DFT-r2SCAN run on In3GaO6 (No. 59) finished: density = 6.82 g/cm³, decomposition energy (negative if stable) = 44 meV per atom, cohesive energy per atom = 4.57 eV atom⁻¹
DFT (LDA) run on TiNb2S6 (No. 164) finished: density = 4.50 g/cm³, decomposition energy (negative if stable) = 23 meV per atom, total DOS at the Fermi energy = 0.60 per eV per atom
r2SCAN+rVV10 run on EuIn16HfAs6Se36 (No. 1) finished: density = 5.50 g/cm³, decomposition energy (negative if stable) = 56 meV per atom, cohesive energy per atom = 3.37 eV atom⁻¹
r2SCAN+rVV10 run on Tl2GaCl9 (C2221) finished: density = 3.78 g/cm³, decomposition energy (negative if stable) = 21 meV per atom, cohesive energy per atom = 2.69 eV atom⁻¹
DFT-PBEsol run on K3Sc7Zr3S15 (No. 8) finished: density = 3.22 g/cm³, decomposition energy (negative if stable) = 38 meV per atom, total DOS at the Fermi energy = 0.27 per eV per atom
r2SCAN+rVV10 run on Ba3SrTe2Se2 (No. 166) finished: density = 5.00 g/cm³, decomposition energy (negative if stable) = 32 meV per atom, cohesive energy per atom = 4.60 eV atom⁻¹
r2SCAN+rVV10 run on Rb2Sb3 (No. 69) finished: density = 4.29 g/cm³, decomposition energy (negative if stable) = 13 meV per atom, cohesive energy per atom = 2.46 eV atom⁻¹
DFT-r2SCAN run on Pb8Cr7OsO32 (No. 1) finished: density = 6.38 g/cm³, decomposition energy (negative if stable) = 20 meV per atom, cohesive energy per atom = 4.72 eV atom⁻¹
DFT-r2SCAN run on Zr13Hg6N8 (No. 164) finished: density = 9.47 g/cm³, decomposition energy (negative if stable) = 15 meV per atom, cohesive energy per atom = 5.53 eV atom⁻¹, total DOS at the Fermi energy = 0.43 per eV per atom
DFT-r2SCAN run on LuMg2SbO6 (No. 148) finished: density = 6.03 g/cm³, decomposition energy (negative if stable) = 34 meV per atom, cohesive energy per atom = 5.46 eV atom⁻¹
r2SCAN+U run on K2TiGeSi2O9 (No. 11) finished: density = 3.25 g/cm³
DFT-r2SCAN run on Cr3Au2Si6 (Immm) finished: density = 8.41 g/cm³, cohesive energy per atom = 4.29 eV atom⁻¹, total DOS at the Fermi energy = 0.162 per eV per atom
r2SCAN+rVV10 run on Sn4Se7 (No. 148) finished: density = 5.76 g/cm³, decomposition energy (negative if stable) = 34 meV per atom, cohesive energy per atom = 3.40 eV atom⁻¹, total DOS at the Fermi energy = 0.29 per eV per atom
DFT-r2SCAN run on La4MgSb5 (No. 87) finished: density = 5.78 g/cm³, decomposition energy (negative if stable) = 135 meV per atom, cohesive energy per atom = 4.19 eV atom⁻¹, total DOS at the Fermi energy = 0.66 per eV per atom
r2SCAN+rVV10 run on Hf8TaTlGa2C6Bi2 (No. 166) finished: density = 12.14 g/cm³, decomposition energy (negative if stable) = 6 meV per atom, cohesive energy per atom = 6.91 eV atom⁻¹, total DOS at the Fermi energy = 0.25 per eV per atom
DFT-r2SCAN run on Ba2Ac3As2S3 (No. 139) finished: density = 6.20 g/cm³, decomposition energy (negative if stable) = 22 meV per atom, cohesive energy per atom = 5.07 eV atom⁻¹, total DOS at the Fermi energy = 0.21 per eV per atom